When the recoil ejection of CuCl from the surface of Cl/Cu(111) at a coverage of 1.5 atoms/nm² (kick along the outward normal to the group CuCl as a whole with ligands that it shared with its neighbours, which has 9 Cu-Cu and 2 Cl-Cu bonds to the surface and whose Cu lies 1.84 Å below the highest atom, 0.66 nm² cell at 0 K, one trajectory after a recoil of 4.85 eV) is calculated with r2SCAN molecular dynamics, the instantaneous restoring force experienced by the CuCl moiety at time 16.97 fs is 1.61 eV/Å, the instantaneous restoring force experienced by the CuCl moiety at time 35.24 fs is 1.67 eV/Å, the instantaneous restoring force experienced by the CuCl moiety at time 57.7 fs is 1.54 eV/Å, the instantaneous restoring force experienced by the CuCl moiety at time 81.33 fs is 1.43 eV/Å, the instantaneous restoring force experienced by the CuCl moiety at time 110.09 fs is 1.15 eV/Å and the instantaneous restoring force experienced by the CuCl moiety at time 150.28 fs is 0.81 eV/Å.